Computed values

formula & case & method & remark & calculated mean energy of the majority-spin Mn d level in the gap (above the valence band edge) [eV] & calculated bottom of the majority-spin Mn d level in the gap (above the valence band edge) [eV] & calculated top of the majority-spin Mn d level in the gap (above the valence band edge) [eV] & filling of the majority-spin Mn d level in the gap [%] & share on Mn of the majority-spin Mn d level in the gap [%] \\
\hline
2H-MoSe2 (P63/mmc) with Mn on 4.17% of the Mo sites (6.7×10²⁰ cm⁻³) & bulk layered crystal, periodic array of neutral dopants, at the undoped r2SCAN+rVV10 lattice, site symmetry mm2, no spin-orbit coupling & TASK on r²SCAN+rVV10 geometries & not checked against measurements; another form is close in energy, and other methods may prefer it; the valence band edge is ill-defined & 0.79 & 0.71 & 0.85 & 0.0 & 34 \\
3C-SiC (space group F-43m) doped with 1.5×10²¹ cm⁻³ Mn occupying 3.12% of the C sites & neutral dopant superlattice, lattice fixed at the undoped r2SCAN value, C$_s$ site, without SOC & TASK on r²SCAN geometries & not checked against measurements; another form is close in energy, and other methods may prefer it & 0.50 & -0.62 & 1.12 & 100 & 61 \\